Simulation summary

[SevenNet-l3i5 (machine-learned potential)] Ti5MoAl2C4 (space group P3m1, No. 156): bulk modulus = 164 GPa
[PBEsol] Be2Cd2SeTe3 (space group Fmm2): bulk modulus = 53 GPa
[GFN1-xTB (tight binding)] CaGa2O4 (space group Fd-3m, No. 227): bulk modulus = 113 GPa
[PET-OMat-S (machine-learned potential)] Ni4AlGe3 (space group Im-3m, No. 229): bulk modulus = 135 GPa
[PBEsol] KHBrI (space group Pm, No. 6): bulk modulus = 6 GPa
[PET-OMAD-S (machine-learned potential)] VW (space group Fd-3m, No. 227): bulk modulus = 231 GPa
[PET-MAD-S 1.6 (machine-learned potential)] InAl3P2Sb2 (space group Amm2, No. 38): bulk modulus = 60 GPa
[PBEsol] Hg3Zn3S4Se2 (space group P3m1, No. 156): bulk modulus = 63 GPa
[PBEsol] Sc3C2 (space group R-3c, No. 167): bulk modulus = 133 GPa
[PBEsol] CaPtSi (space group P4/nmm, No. 129): bulk modulus = 74 GPa
[PET-MAD-S 1.6 (machine-learned potential)] MgScPdIn (space group F-43m): bulk modulus = 79 GPa
[PBEsol] CdIn2PbAs4 (space group I-42m, No. 121): bulk modulus = 52 GPa